First-principles data

BiBO3 (Pna21) by r²SCAN => mass density 7.15 g/cc, formation energy with respect to competing phases 40 meV atom⁻¹, cohesive energy (E_coh) 5.34 eV atom⁻¹
OsCrO4 (I41md, tetragonal) by r²SCAN+U => mass density 8.14 g/cc, Fermi-level density of states 0.22 per eV per atom
Zn6NdBa2 (Imma, orthorhombic) by r²SCAN => mass density 5.92 g/cc, Fermi-level density of states 0.643 per eV per atom
Nb6Zr3Mg (P4/mmm, tetragonal) by r²SCAN => mass density 7.11 g/cc, formation energy with respect to competing phases 56 meV atom⁻¹, cohesive energy (E_coh) 5.68 eV atom⁻¹, Fermi-level density of states 1.35 per eV per atom
LiAlTiO4 (Pmc21) by r²SCAN+rVV10 => mass density 3.69 g/cc, cohesive energy (E_coh) 6.24 eV atom⁻¹
KAl2S2I3 (P-1), no spin by GGA-PBE => mass density 2.41 g/cc, cohesive energy (E_coh) 3.27 eV atom⁻¹
Ti15N2 (P-1, triclinic) by r²SCAN => mass density 4.63 g/cc, formation energy with respect to competing phases 26 meV atom⁻¹, cohesive energy (E_coh) 5.19 eV atom⁻¹, Fermi-level density of states 0.75 per eV per atom
CoLiS2 (P-3m1, trigonal) by r²SCAN => mass density 3.81 g/cc, formation energy with respect to competing phases -4 meV atom⁻¹, cohesive energy (E_coh) 3.95 eV atom⁻¹
TlICl4 (Imma, orthorhombic) by r²SCAN => mass density 3.46 g/cc, cohesive energy (E_coh) 2.05 eV atom⁻¹
Ru4MnCu3O12 (Im-3, cubic) by r²SCAN => mass density 6.93 g/cc, formation energy with respect to competing phases 108 meV atom⁻¹, cohesive energy (E_coh) 4.77 eV atom⁻¹, Fermi-level density of states 0.29 per eV per atom
In4Au4Na (I4/m, tetragonal) by r²SCAN => mass density 9.08 g/cc, formation energy with respect to competing phases 92 meV atom⁻¹, cohesive energy (E_coh) 2.95 eV atom⁻¹, Fermi-level density of states 0.22 per eV per atom
Au2MgO4 (P21/c, monoclinic), no spin by r²SCAN => mass density 9.35 g/cc, cohesive energy (E_coh) 3.82 eV atom⁻¹
C2N4S2 (C2/m, monoclinic) by r²SCAN+D4 => mass density 1.89 g/cc, formation energy with respect to competing phases 384 meV atom⁻¹
ZnP2O6 (I-42m, tetragonal) by GGA-PBE => mass density 2.13 g/cc, formation energy with respect to competing phases -47 meV atom⁻¹, cohesive energy (E_coh) 4.99 eV atom⁻¹ [measured: ZnP2O6 (amorphous): density = 2.88 g/cm³ (melt-quenched glass)]
PdMg5O4 (R-3m, rhombohedral) by GGA-PBE => mass density 4.36 g/cc, formation energy with respect to competing phases 100 meV atom⁻¹, cohesive energy (E_coh) 4.56 eV atom⁻¹, Fermi-level density of states 0.10 per eV per atom
GeP (I4mm, tetragonal) by r²SCAN+rVV10 => mass density 4.85 g/cc, formation energy with respect to competing phases 104 meV atom⁻¹, cohesive energy (E_coh) 3.72 eV atom⁻¹, Fermi-level density of states 0.25 per eV per atom [measured: GeP (tetragonal high-pressure phase (distorted NaCl), quenched, I4mm): density = 4.9 g/cm³ (X-ray density)]
Al4Hf2C5 (R-3m, rhombohedral) by GGA-PBE => mass density 6.63 g/cc, formation energy with respect to competing phases 23 meV atom⁻¹, cohesive energy (E_coh) 6.37 eV atom⁻¹, Fermi-level density of states 0.182 per eV per atom
SbI3Cl8 (P-1, triclinic) by r²SCAN+rVV10 => mass density 3.50 g/cc, formation energy with respect to competing phases -16 meV atom⁻¹, cohesive energy (E_coh) 2.07 eV atom⁻¹
Th2BiON (P3m1, trigonal) by r²SCANh => mass density 10.60 g/cc, formation energy with respect to competing phases 184 meV atom⁻¹
FeMn4Sb5 (C2221, orthorhombic) by r²SCAN => mass density 6.98 g/cc, formation energy with respect to competing phases 38 meV atom⁻¹, cohesive energy (E_coh) 3.18 eV atom⁻¹, Fermi-level density of states 0.39 per eV per atom
HfPbS3 (Pnma, orthorhombic) by r²SCAN => mass density 6.94 g/cc, formation energy with respect to competing phases 45 meV atom⁻¹, cohesive energy (E_coh) 4.93 eV atom⁻¹ [measured: density = 6.84 g/cm³ (orthorhombic, X-ray density)]
AgF4 (R-3, rhombohedral) by GGA-PBE => mass density 3.73 g/cc, formation energy with respect to competing phases 41 meV atom⁻¹, cohesive energy (E_coh) 2.21 eV atom⁻¹, Fermi-level density of states 1.07 per eV per atom
TiP2S6 (R3, rhombohedral) by r²SCAN+rVV10 => mass density 2.53 g/cc, formation energy with respect to competing phases -31 meV atom⁻¹, cohesive energy (E_coh) 4.07 eV atom⁻¹
AgK2BS3 (C2/c, monoclinic) by r²SCAN+rVV10 => mass density 2.69 g/cc, formation energy with respect to competing phases 57 meV atom⁻¹, cohesive energy (E_coh) 3.82 eV atom⁻¹